{"compound": "Mg2LaNi", "space_group": "#63", "system": "(001) surface plane, film 4.1 angstroms in thickness", "method": "PBEsol", "surface energy [J/m2]": 1.05}
{"compound": "rocksalt KCl", "system": "(001) surface plane, film 18.7 angstroms in thickness", "lab value": "surface energy 0.11 J/m² (single crystal, (001) face, 298 K, in air, cleavage)", "method": "PBEsol", "surface energy [J/m2]": 0.13}
{"compound": "rutile GeO2", "system": "(110) surface plane, film 12.5 angstroms in thickness", "method": "MACE-MPA-0 (machine-learned potential)", "surface energy [J/m2]": 0.92}
{"compound": "BeZn3S3Se", "space_group": "#160", "system": "(11-20) surface plane, film 3.8 angstroms in thickness", "method": "PBEsol", "surface energy [J/m2]": 0.35}
{"compound": "BaIn2Al2", "space_group": "#44", "system": "(010) surface plane, film 4.7 angstroms in thickness", "method": "PBEsol", "surface energy [J/m2]": 0.77}
{"compound": "RuRh", "space_group": "#166", "system": "(11-20) surface plane, film 5.4 angstroms in thickness", "method": "r2SCAN", "remark": "doubtful: it includes the strain energy of another functional's geometry", "surface energy [J/m2]": 2.82}
{"compound": "Co6Pd", "space_group": "#12", "system": "(100) surface plane, film 8.4 angstroms in thickness", "method": "MACE-MPA-0 (machine-learned potential)", "surface energy [J/m2]": 2.22}
{"compound": "Ti3Cr3S", "space_group": "Cm", "system": "(010) surface, 11.4 Å film", "method": "LDA", "remark": "doubtful", "surface energy [J/m2]": 1.69}
{"compound": "Hf2TiN3", "space_group": "#71", "system": "(001) surface plane, film 4.7 angstroms in thickness", "method": "MACE-MPA-0 (machine-learned potential)", "surface energy [J/m2]": 2.73}
{"compound": "Mg3Zn2CdTe6", "space_group": "#157", "system": "(10-10) surface plane, film 20.1 angstroms in thickness", "method": "r2SCAN", "surface energy [J/m2]": 0.30}
{"compound": "Pd", "space_group": "Fm-3m", "system": "(111) surface, 4.6 Å film", "lab value": "Pd (fcc, Fm-3m): mean surface energy 2.1 J/m²", "method": "PET-OMAD-S (machine-learned potential)", "surface energy [J/m2]": 1.58}
{"compound": "ordered Hf0.5Zr0.5O2", "space_group": "#59", "system": "(100) surface plane, film 3.6 angstroms in thickness", "method": "PET-OMAD-S (machine-learned potential)", "surface energy [J/m2]": 0.99}
{"compound": "orthorhombic PtSi", "space_group": "Pnma", "system": "(010) surface, 7.2 Å film", "method": "PBEsol", "surface energy [J/m2]": 1.71}
{"compound": "ScInN2", "space_group": "P4/mmm", "system": "(110) surface, 9.1 Å film", "method": "PBE", "remark": "doubtful: it includes the strain energy of another functional's geometry", "surface energy [J/m2]": 0.79}
{"compound": "Nb2Mo3", "space_group": "#12", "system": "(110) surface plane, film 12.7 angstroms in thickness", "method": "r2SCAN", "surface energy [J/m2]": 3.07}
{"compound": "YCuCoP2", "space_group": "#119", "system": "(100) surface plane, film 7.7 angstroms in thickness", "method": "PBEsol", "remark": "doubtful: it includes the strain energy of another functional's geometry", "surface energy [J/m2]": 1.65}
{"compound": "chalcopyrite CdGeAs2", "space_group": "#122", "system": "(110) surface plane, film 8.6 angstroms in thickness", "method": "BLYP", "remark": "doubtful: it includes the strain energy of another functional's geometry", "surface energy [J/m2]": 0.29}
{"compound": "GaAlO3", "space_group": "#148", "system": "(11-20) surface plane, film 4.9 angstroms in thickness", "method": "PBEsol", "surface energy [J/m2]": 1.74}
{"compound": "PtSeTe", "space_group": "P-3m1", "system": "(11-20) surface, 7.8 Å film", "method": "PBE", "surface energy [J/m2]": 0.70}
{"compound": "FeTi2S4", "space_group": "C2/m", "system": "(001) surface, 15.0 Å film", "method": "PET-OMat-S (machine-learned potential)", "surface energy [J/m2]": 1.51}
{"compound": "SnCd2Se2Te", "space_group": "#164", "system": "(11-20) surface plane, film 6.3 angstroms in thickness", "method": "PBEsol", "surface energy [J/m2]": 0.56}
{"compound": "WGeSi", "space_group": "C2/m", "system": "(001) surface, 18.3 Å film", "method": "PET-OMAD-S (machine-learned potential)", "surface energy [J/m2]": 1.55}
{"compound": "TaSiC2", "space_group": "R3m", "system": "(11-20) surface, 9.6 Å film", "method": "PBEsol", "surface energy [J/m2]": 2.06}
{"compound": "SrCaSbI", "space_group": "#123", "system": "(110) surface plane, film 13.2 angstroms in thickness", "method": "WC", "remark": "doubtful: it includes the strain energy of another functional's geometry", "surface energy [J/m2]": 0.27}
{"compound": "IrSbS", "space_group": "#31", "system": "(100) surface plane, film 3.8 angstroms in thickness", "method": "PBE", "surface energy [J/m2]": 0.79}
{"compound": "B20 CoSi", "space_group": "#198", "system": "(001) surface plane, film 11.1 angstroms in thickness", "method": "PBE", "surface energy [J/m2]": 1.92}
{"compound": "SnGe", "space_group": "P63/mmc", "system": "(10-10) surface, 10.1 Å film", "method": "PBE", "remark": "doubtful: it includes the strain energy of another functional's geometry", "surface energy [J/m2]": 0.33}
{"compound": "ordered In0.5Ga0.5S", "space_group": "#31", "system": "(100) surface plane, film 3.8 angstroms in thickness", "method": "PBEsol", "surface energy [J/m2]": 0.23}
{"compound": "TiMoN2", "space_group": "#164", "system": "(10-10) surface plane, film 4.9 angstroms in thickness", "method": "PBE", "surface energy [J/m2]": 1.81}
{"compound": "LaO", "space_group": "#225", "system": "(110) surface plane, film 7.2 angstroms in thickness", "method": "SevenNet-l3i5 (machine-learned potential)", "surface energy [J/m2]": 0.82}
{"compound": "MgO2", "space_group": "#166", "system": "(11-20) surface plane, film 4.8 angstroms in thickness", "method": "PBE", "remark": "doubtful: it includes the strain energy of another functional's geometry", "surface energy [J/m2]": 1.47}
{"compound": "Hf2CH", "space_group": "#166", "system": "(10-10) surface plane, film 5.7 angstroms in thickness", "method": "PBEsol", "surface energy [J/m2]": 2.98}